First-principles data

Q: What does DFT (PBEsol) give for the (001) surface of NbCoAl (Pnma) (10.9 Å film)?
A: The theoretical band gap Eg is 0.00 eV.

Q: What does r2SCAN meta-GGA give for the (001) facet of plutonium dodecaboride (Fm-3m) (7.4 Å thick film)?
A: The theoretical band gap Eg is 0.00 eV.

Task: estimate the r2SCAN meta-GGA result for the (100) facet of MgY4In3 (I4/mmm) (7.9 Å thick film).
Answer: theoretical band gap Eg 0.00 eV

Task: estimate the BEEF-vdW result for antimony tritelluride (C2/m).
Answer: theoretical band gap Eg 0.28 eV
Experiment gives Sb2Te3 (R-3m) a band gap of 0.3 eV (300 K).

Task: estimate the rVV10 result for Nb2RhS6 (C2/m).
Answer: theoretical band gap Eg 0.00 eV

Task: estimate the mBEEF result for the (001) facet of SrCa2Ir (Cmcm) (4.6 Å thick film).
Answer: theoretical band gap Eg 0.00 eV

Task: estimate the BLYP result for the (110) facet of RhNiZn2 (Fm-3m) (6.2 Å thick film).
Answer: theoretical band gap Eg 0.00 eV

Q: What does HSE06 hybrid DFT give for the (100) surface of TiTaSb (I4/mmm) (4.0 Å film)?
A: The theoretical band gap Eg is 0.00 eV.

Task: estimate the HISS result for the (11-20) facet of Pt2Sn3 (R-3c) (10.2 Å thick film).
Answer: theoretical band gap Eg 0.00 eV

Task: estimate the HSE06 hybrid DFT result for the (100) facet of Ba2InTe4 (P21/m) (7.8 Å thick film).
Answer: theoretical band gap Eg 0.00 eV

Q: What does DFT (PBEsol) give for TiMoGe (Pnma)?
A: The theoretical band gap Eg is 0.00 eV.

Task: estimate the DFT (PBEsol) result for the (100) facet of Ta4CS5 (C2/m) (14.6 Å thick film).
Answer: theoretical band gap Eg 0.00 eV

Task: estimate the TASK result for a sheet of NbO2I (Pnma) (2-layer slab).
Answer: theoretical band gap Eg 1.40 eV

Task: estimate the HSE06 hybrid DFT result for Pb2CdS3 (Cmcm).
Answer: theoretical band gap Eg 1.12 eV

Task: estimate the HSE06 hybrid DFT result for the (311) facet of L12 TaIr3 (Pm-3m) (5.9 Å thick film).
Answer: theoretical band gap Eg 0.00 eV

Task: estimate the DFT (PBEsol) result for the (11-20) surface of Ag3Al (P-6m2) (4.3 Å film).
Answer: theoretical band gap Eg 0.00 eV